{"formula": "amorphous HfO2 with 6.7 OH per nm²", "case": "diethylzinc adsorbed on a full inhibitor layer of butanethiol (bound by BuSH + OH* → C4H9S* + H2O; 3.3 per nm²), less one molecule per cell,, 1.19 nm² cell", "xc": "HSE06-D3(BJ)//r²SCAN+rVV10", "remark": "not checked against measurements; one patch of a glass that a learned potential made", "molecular ΔE_ads (negative for binding) [eV]": -0.78}